Calculated properties

| formula | system | method | remark | result |
|---|---|---|---|---|
| m-HfO₂(1̄11) with surface hydroxyls present as bridging OH (2.3 nm⁻²) and terminal OH (2.3 nm⁻²) | reaction C4H9S* + H* → BuSH at a full inhibitor layer of butanethiol (bound by BuSH + OH* → C4H9S* + H2O; 3.8 per nm²), 1.31 nm² cell | transition-state theory on HSE06-D3(BJ)//r2SCAN+rVV10 | r2SCAN+rVV10 missed its lab check on layers' densities and losses | activation energy from the local Arrhenius slope for gaseous product desorption at 250 °C 1.29 eV; log10 of the rate coefficient for desorption of the gaseous product in s⁻¹ at 250 °C 5.6 |
| hydroxylated monoclinic ZrO₂(1̄11) facet bearing 4.5 bridging OH groups per square nanometer | reaction O-H* + Ru(EtCp)(dmpd) → O-Ru(EtCp)* + Hdmpd (Ru(EtCp)(dmpd) = (2,4-dimethylpentadienyl)(ethylcyclopentadienyl)ruthenium), 1.33 nm² cell, gas at 10 Pa | transition-state theory on rev-vdW-DF2//r2SCAN+rVV10 | not checked against measurements | activation energy from the local Arrhenius slope for gaseous product desorption at 250 °C 0.65 eV; log10 of the rate coefficient for desorption of the gaseous product in s⁻¹ at 250 °C 12.7 |
| (101) face of α-cristobalite (SiO₂) bearing 4.9 single silanol groups per square nanometer | reaction O-H* + RuCp2 → O-Ru(C5H5)* + CpH (RuCp2 = bis(cyclopentadienyl)ruthenium), 1.63 nm² cell, gas at 10 Pa | transition-state theory on rev-vdW-DF2//r2SCAN+rVV10 | not checked against measurements | activation energy from the local Arrhenius slope for gaseous product desorption at 250 °C 1.63 eV; log10 of the rate coefficient for desorption of the gaseous product in s⁻¹ at 250 °C 3.0 |
| clean (111) facet of Cu | reaction C4H11O3Si* + H2O → Si(nBu)(OH)3 + OH* at a full inhibitor layer of butyltrihydroxysilane (bound by Si(nBu)(OH)3 → SiC4H11O3* + ½ H2; 5.4 per nm²), 1.48 nm² cell, gas at 10 Pa | transition-state theory on rev-vdW-DF2//r2SCAN+rVV10 | r2SCAN+rVV10 missed its lab check on layers' densities and losses | activation energy from the local Arrhenius slope for gaseous product desorption at 250 °C 0.88 eV; log10 of the rate coefficient for desorption of the gaseous product in s⁻¹ at 250 °C 12.9 |
| clean C54-TiSi₂(001) surface | reaction C4H9S* + H2 → BuSH + H* at a full inhibitor layer of butanethiol (bound by BuSH → C4H9S* + H*; 5.1 per nm²), 1.57 nm² cell, gas at 10 Pa | transition-state theory on rev-vdW-DF2//r2SCAN+rVV10 | r2SCAN+rVV10 missed its lab check on layers' densities and losses; the slab has a lower form | activation energy from the local Arrhenius slope for gaseous product desorption at 250 °C 1.31 eV; log10 of the rate coefficient for desorption of the gaseous product in s⁻¹ at 250 °C 5.4 |
| a-Si₂N₂O with NH₂, OH and NH surface densities of 1.7, 3.4 and 3.4 nm⁻² | reaction N-H* + MoCl5 → N-MoCl4* + HCl, 1.18 nm² cell, gas at 10 Pa | transition-state theory on optB88-vdW//r2SCAN+rVV10 | not checked against measurements; its edge-sharing tetrahedra may be unusually reactive; one patch of a glass that a learned potential made; the adsorbed by-product has given its proton to another atom; the slab has a lower form; with estimated vibrations | activation energy from the local Arrhenius slope for gaseous product desorption at 250 °C 0.78 eV; log10 of the rate coefficient for desorption of the gaseous product in s⁻¹ at 250 °C 5.5 |
| clean (110) facet of Mo | reaction C9H13O3Si* + H2 → SiPh(OMe)3 + H* at a full inhibitor layer of trimethoxy(phenyl)silane (bound by SiPh(OMe)3 → SiC9H13O3* + ½ H2; 1.3 per nm²), 1.54 nm² cell, gas at 10 Pa | transition-state theory on r2SCAN+rVV10 | this method missed its lab check on layers' densities and losses | activation energy from the local Arrhenius slope for gaseous product desorption at 250 °C 4.20 eV; log10 of the frequency factor for desorption of the gaseous product in s⁻¹ at 250 °C 22.4; log10 of the rate coefficient for desorption of the gaseous product in s⁻¹ at 250 °C -18.1 |
| amorphous WO3 with 4.1 OH per nm² (a model of tungsten's native oxide), carrying the product of O-H* + Ru(acac)3 → O-Ru(acac)2* + Hacac | reaction Ru(acac)2* + H2 → RuH(acac)* + Hacac, 1.46 nm² cell, gas at 10 Pa | transition-state theory on HSE06-D3(BJ)//r2SCAN+rVV10 | not checked against measurements; one patch of a glass that a learned potential made; the precursor's own reaction is doubtful; with estimated vibrations | activation energy from the local Arrhenius slope for gaseous product desorption at 250 °C 0.64 eV; log10 of the rate coefficient for desorption of the gaseous product in s⁻¹ at 250 °C 12.2 |
| amorphous Ta₂O₅ with 4.7 OH nm⁻² after the reaction O-H* + MoOCl₄ → O-MoOCl₃* + HCl | reaction MoOCl3* + H2 → MoHOCl2* + HCl, 1.27 nm² cell, gas at 10 Pa | transition-state theory on optB88-vdW//r2SCAN+rVV10 | not checked against measurements; one patch of a glass that a learned potential made; the precursor's own reaction is doubtful; the slab has a lower form | activation energy from the local Arrhenius slope for gaseous product desorption at 250 °C 0.40 eV; log10 of the rate coefficient for desorption of the gaseous product in s⁻¹ at 250 °C 10.9 |
| amorphous TiO₂ with 4.1 OH nm⁻² after the reaction O-H* + MoOCl₄ → O-MoOCl₃* + HCl | reaction MoOCl3* + H2 → MoHOCl2* + HCl, 1.46 nm² cell, gas at 10 Pa | transition-state theory on r2SCAN+rVV10 | not checked against measurements; one patch of a glass that a learned potential made; with estimated vibrations | activation energy from the local Arrhenius slope for gaseous product desorption at 250 °C 0.31 eV; log10 of the frequency factor for desorption of the gaseous product in s⁻¹ at 250 °C 14.1; log10 of the rate coefficient for desorption of the gaseous product in s⁻¹ at 250 °C 11.2 |
| bare TiN(100) | reaction C2F3O2* → CF3* + CO2 at a full inhibitor layer of CF3COOH (bound by CF3COOH → C2O2F3* + ½ H2; 5.6 per nm²), 1.78 nm² cell | transition-state theory on optB88-vdW//r2SCAN+rVV10 | r2SCAN+rVV10 missed its lab check on layers' densities and losses; with estimated vibrations | activation energy from the local Arrhenius slope for gaseous product desorption at 250 °C 0.40 eV; log10 of the rate coefficient for desorption of the gaseous product in s⁻¹ at 250 °C 12.3 |
| Si0.5Ge0.5(100), with OH on each dimer's Si and H on its Ge, on alternate sides of the row | reaction O-H* + HfCl4 → O-HfCl3* + HCl, 1.22 nm² cell, gas at 10 Pa | transition-state theory on rev-vdW-DF2//r2SCAN+rVV10 | not checked against measurements; one random arrangement of the alloy | activation energy from the local Arrhenius slope for gaseous product desorption at 250 °C 0.35 eV; log10 of the rate coefficient for desorption of the gaseous product in s⁻¹ at 250 °C 12.2 |
| amorphous Si₃N₄, surface groups: 4.3 NH₂/nm² + 4.3 NH/nm² | reaction N-H* + Al(iBu)3 → N-Al(iBu)2* + isobutane (Al(iBu)3 = triisobutylaluminium), 2.33 nm² cell, gas at 10 Pa | transition-state theory on optB88-vdW//r2SCAN+rVV10 | not checked against measurements; its edge-sharing tetrahedra may be unusually reactive; one patch of a glass that a learned potential made; the slab has a lower form | activation energy from the local Arrhenius slope for gaseous product desorption at 250 °C 0.45 eV; log10 of the rate coefficient for desorption of the gaseous product in s⁻¹ at 250 °C 11.0 |
| hydroxylated (0001) face of hexagonal wurtzite ZnO with OH in bridging positions at 5.6 groups per nm² | reaction O-H* + MoF6 → O-MoF5* + HF (with that O pulled off the surface in the product's settled form), 1.08 nm² cell, gas at 10 Pa | transition-state theory on rev-vdW-DF2//r2SCAN+rVV10 | not checked against measurements; the polar slab has an unscreened field | activation energy from the local Arrhenius slope for gaseous product desorption at 250 °C 0.47 eV; log10 of the rate coefficient for desorption of the gaseous product in s⁻¹ at 250 °C 10.7 |
| Si(100)-(2×1), with one NH2 and one H on each dimer, and every NH2 on the same side of the row | reaction [C4H9S]* + HfCl4 → Cl* + [C4H9S]HfCl3 at a full inhibitor layer of butanethiol (bound by BuSH + NH2* → C4H9S* + NH3; 3.4 per nm²), 1.18 nm² cell, gas at 10 Pa | transition-state theory on optB88-vdW//r2SCAN+rVV10 | not checked against measurements; the separated products may be too high; with estimated vibrations | activation energy from the local Arrhenius slope for gaseous product desorption at 250 °C 1.10 eV; log10 of the rate coefficient for desorption of the gaseous product in s⁻¹ at 250 °C 8.9 |
| bare Co(0001) | reaction C4H10O3P* + H2O → BuPO3H2 + OH* at a full inhibitor layer of butylphosphonic acid (bound by BuPO3H2 → PC4H10O3* + ½ H2; 5.4 per nm²), 1.47 nm² cell, gas at 10 Pa | transition-state theory on optB88-vdW//r2SCAN+rVV10 | r2SCAN+rVV10 missed its lab check on layers' densities and losses; a structure isn't fully relaxed | activation energy from the local Arrhenius slope for gaseous product desorption at 250 °C 1.16 eV; log10 of the rate coefficient for desorption of the gaseous product in s⁻¹ at 250 °C 10.9 |
| AlN(0001), with NH2 on three in four of the top Al atoms and NH3 on the rest, carrying the product of N-H* + MoO2(acac)2 → N-MoO(OH)(acac)2* | reaction MoO(OH)(acac)2* + H2 → MoHO(OH)(acac)* + Hacac, 1.00 nm² cell, gas at 10 Pa | transition-state theory on rev-vdW-DF2//r2SCAN+rVV10 | not checked against measurements; the polar slab has an unscreened field; the precursor's own reaction is doubtful; with estimated vibrations | activation energy from the local Arrhenius slope for gaseous product desorption at 250 °C 0.69 eV; log10 of the rate coefficient for desorption of the gaseous product in s⁻¹ at 250 °C 10.6 |
| clean (0001) facet of Ru | reaction C4H11OSi* + H2 → SiMe3(OMe) + H* at a full inhibitor layer of methoxytrimethylsilane (bound by SiMe3(OMe) → SiC4H11O* + ½ H2; 2.5 per nm²), 1.57 nm² cell, gas at 10 Pa | transition-state theory on optB88-vdW//r2SCAN+rVV10 | r2SCAN+rVV10 missed its lab check on layers' densities and losses; some of the layer's molecules broke further as it was packed | activation energy from the local Arrhenius slope for gaseous product desorption at 250 °C 0.81 eV; log10 of the rate coefficient for desorption of the gaseous product in s⁻¹ at 250 °C 10.2 |
| a-Al₂O₃ with a surface OH coverage of 7.2 per nm² | reaction O-H* + Ru(acac)2(CO)2 → O-Ru(acac)(CO)2* + Hacac (Ru(acac)2(CO)2 = bis(acetylacetonato)dicarbonylruthenium), 2.22 nm² cell, gas at 10 Pa | transition-state theory on optB88-vdW//r2SCAN+rVV10 | not checked against measurements; one patch of a glass that a learned potential made; the slab has a lower form | activation energy from the local Arrhenius slope for gaseous product desorption at 250 °C 1.52 eV; log10 of the rate coefficient for desorption of the gaseous product in s⁻¹ at 250 °C 4.3 |
| 2×1-reconstructed Ge(100) with both atoms of each dimer terminated by one H apiece | reaction Ge-H* + MoCl5 → Ge-MoCl4* + HCl, 1.28 nm² cell, gas at 10 Pa | transition-state theory on HSE06-D3(BJ)//r2SCAN+rVV10 | not checked against measurements | activation energy from the local Arrhenius slope for gaseous product desorption at 250 °C 0.22 eV; log10 of the rate coefficient for desorption of the gaseous product in s⁻¹ at 250 °C 12.4 |
| disordered RuO2 layer on Ru(0001), with 3.8 OH per nm² (a model of ruthenium's native oxide) | reaction O-H* + HfCp2Cl2 → O-Hf(C5H5)2Cl* + HCl (HfCp2Cl2 = dichlorobis(cyclopentadienyl)hafnium), 1.57 nm² cell, gas at 10 Pa | transition-state theory on r2SCAN+rVV10 | not checked against measurements; one patch of a glass that a learned potential made | activation energy from the local Arrhenius slope for gaseous product desorption at 250 °C 0.49 eV; log10 of the frequency factor for desorption of the gaseous product in s⁻¹ at 250 °C 15.2; log10 of the rate coefficient for desorption of the gaseous product in s⁻¹ at 250 °C 10.4 |
| 4H-SiC(0001), with one H on each top Si atom | reaction Si-H* + Hf(MeCp)2Me(OMe) → Si-Hf(MeCp)2(OMe)* + CH4 (Hf(MeCp)2Me(OMe) = methoxo(methyl)bis(methylcyclopentadienyl)hafnium), 0.98 nm² cell, gas at 10 Pa | transition-state theory on optB88-vdW//r2SCAN+rVV10 | not checked against measurements; on the hexagonally stacked one of this polytype's two terraces | activation energy from the local Arrhenius slope for gaseous product desorption at 250 °C 0.14 eV; log10 of the rate coefficient for desorption of the gaseous product in s⁻¹ at 250 °C 12.3 |
| clean (110) facet of W | reaction C6H5S* + H2 → PhSH + H* at a full inhibitor layer of benzenethiol (bound by PhSH → C6H5S* + ½ H2; 2.0 per nm²), 1.48 nm² cell, gas at 10 Pa | transition-state theory on optB88-vdW//r2SCAN+rVV10 | r2SCAN+rVV10 missed its lab check on layers' densities and losses | activation energy from the local Arrhenius slope for gaseous product desorption at 250 °C 2.27 eV; log10 of the rate coefficient for desorption of the gaseous product in s⁻¹ at 250 °C -3.1 |
| uncovered cubic TaN(100) in a distorted form | reaction C2H3O2* → CH3* + CO2 at a full inhibitor layer of acetic acid (bound by AcOH → C2H3O2* + ½ H2; 5.2 per nm²), 1.54 nm² cell | transition-state theory on rev-vdW-DF2//r2SCAN+rVV10 | r2SCAN+rVV10 missed its lab check on layers' densities and losses; a structure isn't fully relaxed; the ideal slab's distortion is peculiar to this cell; with estimated vibrations | activation energy from the local Arrhenius slope for gaseous product desorption at 250 °C 0.55 eV; log10 of the rate coefficient for desorption of the gaseous product in s⁻¹ at 250 °C 10.6 |